{"compound": "CH3CH(CH3)OH* decomposition to CH3CH(CH3)O* and H* on the (111) face of iridium carrying 3.1 acetylacetonate groups per square nanometer", "system": "1.61 nm² cell, acac: acetylacetonate", "method": "harmonic transition-state theory on rev-vdW-DF2", "remark": "this method missed its lab check on clean surfaces' barriers; the layer has a lower arrangement that the search missed; the search may have missed a lower arrangement of the layer; may be too fast, as any rise to the separated fragments isn't counted", "log10 of the rate constant of the forward reaction in s⁻¹ at 200 °C": 4.4, "log10 of the rate constant of the forward reaction in s⁻¹ at 300 °C": 5.8, "log10 of the rate constant of the forward reaction in s⁻¹ at 400 °C": 6.8, "log10 of the reactive sticking coefficient at 300 °C, neglecting site blocking by the layer": -8.1}
{"compound": "hfac* + HCOOH* → Hhfac* + HCOO* on Rh(100)", "system": "Hhfac: hexafluoroacetylacetone (enol), hfac: hexafluoroacetylacetonate", "method": "harmonic transition-state theory on r2SCAN+rVV10//rev-vdW-DF2", "remark": "the same calculation in rev-vdW-DF2 missed its lab check on barriers; a lower minimum lies just before the saddle", "log10 of the site-normalized forward rate constant in s⁻¹ at unit coverages, 200 °C": 13.0, "log10 of the site-normalized forward rate constant in s⁻¹ at unit coverages, 300 °C": 13.1, "log10 of the site-normalized forward rate constant in s⁻¹ at unit coverages, 400 °C": 13.1}
{"compound": "the reaction Al(acac)Cl* → AlCl* + acac* on Al/Ru-terminated RuAl(110)", "system": "acac: acetylacetonate", "method": "harmonic transition-state theory on rev-vdW-DF2", "remark": "this method missed its lab check on barriers; DFT didn't follow the whole path", "log10 of the rate constant of the forward reaction in s⁻¹ at 200 °C": 6.2, "log10 of the rate constant of the forward reaction in s⁻¹ at 300 °C": 7.6, "log10 of the rate constant of the forward reaction in s⁻¹ at 400 °C": 8.5, "log10(k_rev/s⁻¹) at 300 °C, per site at unit coverages": 12.5}
{"compound": "HCOOH* → CHOH* + O* on Mo(110) already carrying 10.7 × 10¹⁴ CO/cm²", "system": "1.12 nm² cell", "method": "harmonic transition-state theory on optB88-vdW//rev-vdW-DF2", "remark": "the same calculation in rev-vdW-DF2 missed its lab check on clean surfaces' barriers", "log10 of the rate constant of the forward reaction in s⁻¹ at 200 °C": 4.7, "log10 of the rate constant of the forward reaction in s⁻¹ at 300 °C": 6.1, "log10 of the rate constant of the forward reaction in s⁻¹ at 400 °C": 7.1, "log10(k_rev/s⁻¹) at 300 °C, per site at unit coverages": 1.9}
{"compound": "loss of one F atom from adsorbed RuF5 to the Ru(0001) surface, leaving RuF4* and F*, at an aluminum precoverage of 13.8 atoms per nm²", "system": "1.02 nm² cell", "method": "harmonic transition-state theory on rev-vdW-DF2", "remark": "this method missed its lab check on clean surfaces' barriers; an adsorbed state may be short-lived; it may split as it lands; may be too fast, as any rise to the separated fragments isn't counted; further bonds break past the saddle", "log10 of the rate constant of the forward reaction in s⁻¹ at 200 °C": 12.8, "log10 of the rate constant of the forward reaction in s⁻¹ at 300 °C": 12.9, "log10 of the rate constant of the forward reaction in s⁻¹ at 400 °C": 12.9}